r2SCAN+rVV10 predicts that a free-standing (-111) film of 2 cation layers cut from monoclinic (P21/c) Hf0.5Zr0.5O2 (Hf and Zr in alternate planes, with 4 × (O replaced by 2 F) on each face per 44 Å² cell) (remark: not checked against measurements; it may have no barrier to the lower form; only metastable) has a mean bond length of F bound to 1 cation (at the face with the higher vacuum level) of 1.89 Å, a mean Bader charge of F bound to 1 cation (at the face with the higher vacuum level) of -0.65 e, a mean cation–F bond length for 2-coordinate F on the higher-vacuum-level side of 2.08 Å, an average Bader charge of F bonded to 2 cations at the surface with the higher vacuum level of -0.71 e, a mean cation–F bond length for 3-coordinate F on the higher-vacuum-level side of 2.22 Å and an average Bader charge of F bonded to 3 cations at the surface with the higher vacuum level of -0.76 e. r2SCAN+rVV10 predicts that a vacuum-separated ZrO$_{2}$ (010) slab containing 6 cation layers and constructed from the monoclinic structure (space group P21/c) (each surface carrying 2 added HF per 27 Å²) (remark: not checked against measurements) has an average cation–F bond length for surface F coordinated to 1 cation of 1.99 Å, a mean net atomic charge from Bader analysis for surface fluorine bound to 1 cation of -0.75 e, an average bond length of 2-fold coordinated surface F of 2.13 Å, an average net atomic charge (Bader) of surface fluorine with 2 cation neighbors of -0.76 e, an average bond length of 3-fold coordinated surface O of 2.11 Å and an average net atomic charge (Bader) of surface oxygen with 3 cation neighbors of -1.31 e.